First-principles data

DFT (LDA) predicts that InGaScAlO$_{6}$ (No. 8) has an E$_{form}$ of -2.6 eV atom⁻¹. DFT-PBE predicts that a (110)-cut slab of Na$_{2}$HgO$_{2}$ (about 7 Å thick, with Pb for the outermost Hg) has a theoretical bandgap energy of 1.4 eV. AM05 predicts that the (11-20) surface of CdZnSe2 (R3m) (6.2 Å film) has a conduction band minimum below the vacuum level of 3.7 eV. DFT-PBEsol gives AlPO$_{4}$ (No. 4) an E$_{form}$ of -2.7 eV atom⁻¹. Experiment gives AlPO4 (hexagonal, P3121) a formation enthalpy of -1734 kJ/mol, or -2.995 eV/atom (298.15 K). DFT-PBEsol predicts that the (110) face of CsCl-type HfOs (4.6 Å film) (remark: doubtful) has a density of electronic states g(E) within roughly 0.2 eV on either side of the Fermi level of 0.619 states/eV per atom. DFT (LDA) predicts that Al-site Cd in SrAl$_{2}$Si$_{2}$ (No. 164) (1 in 12) has a density of electronic states g(E) within roughly 0.4 eV on either side of the Fermi level of 0.186 states/eV per atom. PW91 gives the (100) face of SnP (No. 107) (5.8 Å film) a work function of 4.7 eV. PBEsol+D3(BJ) predicts that neutral interstitial Bi in Bi$_{2}$Te$_{3}$ (No. 166) (under -2.25% of biaxial strain in the (0001) plane, 35-atom cell, Bi-rich) (remark: doubtful: it includes the strain energy of another functional's geometry) has an E$_{form}$ of 2.3 eV.